Calculated properties

## α-quartz SiO₂(101̄0) surface with 7.6 vicinal silanols/nm², band of the O-H stretch of weakly hydrogen-bonded OH bonded to Si (one mode per cell) at the reacting site before the step O-H* + SiMe3(NMe2) → O-SiMe3* + HNMe2, supercell cross-section 1.3 nm²
PBEsol results
remark: such values missed their lab check in r2SCAN+rVV10
band position (harmonic approximation): 3408 cm-1

## H/Si(110) (H-capped everywhere but the reacting site), band of the Si-H stretch of SiH bonded to three Si (one mode per cell) at the reacting site after the step Ge2H6(g) → Ge2H5* + H* (at two bonded surface atoms (bare Si and bare Si)), supercell cross-section 1.3 nm²
rev-vdW-DF2 results
remark: the product may have lower forms
band position (harmonic approximation): 2062 cm-1

## β-Si3N4(0001) with 6.0 NH2 and 6.0 NH per nm², gain peak (mostly the symmetric N-H stretch of weakly hydrogen-bonded NH2 bonded to Si) in the infrared difference spectrum (after less before, reacting groups only, field normal to the surface, 20 cm-1 line width) of the step N-H* + HfI4 → N-HfI3* + HI, 1.5 nm² cell
r²SCAN+rVV10 results
remark: such values missed their lab check in r2SCAN+rVV10; the product may have lower forms
band position (harmonic approximation): 3457 cm-1

## monoclinic HfO₂ (P2₁/c), Si–vacancy defect pair (Si_Hf–V_Hf), charge -3, C1 symmetry, local vibrational mode: the 3rd highest of 3, mainly a stretch of O-Si
r²SCAN results
remark: its lab check passed, but had no case like this; may lie within the host's longitudinal optical band
harmonic wavenumber ν̃: 863 cm-1
harmonic vibrational frequency with silicon-30 substituted for the defect's silicon-28 atom: 857 cm-1
harmonic LVM frequency with one ¹⁶O located 1.66 Å from the defect Si replaced by ¹⁸O: 834 cm-1